Al$_5$Y$_4$Zn (Amm2)
functional: r2SCAN meta-GGA
theoretical density: 4.135 g/cm³
mean nearest-neighbor separation: 2.800 Å
cell parameter a: 4.471 Å
b: 3.674 Å
unit cell dimension c: 27.18 Å
average distance from Al to its 2 nearest neighbors: 2.613 Å

BaPbAlBiO6 (F-43m)
functional: HSE06 hybrid DFT
theoretical density: 8.651 g/cm³
mean nearest-neighbor separation: 2.133 Å
cell parameter a: 8.038 Å
average distance from Ba to its 12 nearest neighbors: 2.843 Å
average distance from Pb to its 12 nearest neighbors: 2.843 Å

ordered Al$_2$SiSe$_{0.5}$S$_{0.5}$ (I-4)
functional: HSE06 hybrid DFT
theoretical density: 2.544 g/cm³
mean nearest-neighbor separation: 2.423 Å
cell parameter a: 5.618 Å
unit cell dimension c: 11.38 Å
average distance from S to its 4 nearest neighbors: 2.436 Å
average distance from Se to its 4 nearest neighbors: 2.526 Å

MgPt$_3$SiZn (R3m)
functional: DFT (PBEsol)
theoretical density: 12.52 g/cm³
mean nearest-neighbor separation: 2.531 Å
average distance from Mg to its 16 nearest neighbors: 3.034 Å
average distance from Zn to its 16 nearest neighbors: 3.033 Å

CuGaHg$_2$S$_3$Te (Cm)
functional: r2SCAN meta-GGA
theoretical density: 6.499 g/cm³
mean nearest-neighbor separation: 2.407 Å
cell parameter a: 8.191 Å
b: 7.993 Å
unit cell dimension c: 7.188 Å
∠(a, c) of the conventional cell: 124.6 °

ordered AlSb$_{0.75}$P$_{0.25}$ (Imma)
functional: HSE06 hybrid DFT
theoretical density: 3.705 g/cm³
mean nearest-neighbor separation: 2.506 Å
cell parameter a: 8.491 Å
b: 10.46 Å
unit cell dimension c: 10.17 Å
average distance from P to its 4 nearest neighbors: 2.430 Å

Ta$_3$W$_5$ (Im-3m)
functional: r2SCAN meta-GGA
theoretical density: 18.37 g/cm³
mean nearest-neighbor separation: 2.779 Å
cell parameter a: 6.418 Å
average distance from W to its 8 nearest neighbors: 2.779 Å
average distance from Ta to its 8 nearest neighbors: 2.779 Å

Ca4GeTeSe4 (I4/m)
functional: HSE06 hybrid DFT
theoretical density: 4.201 g/cm³
mean nearest-neighbor separation: 2.917 Å
cell parameter a: 9.471 Å
unit cell dimension c: 5.961 Å
average distance from Se to its 6 nearest neighbors: 2.975 Å
average distance from Te to its 6 nearest neighbors: 3.058 Å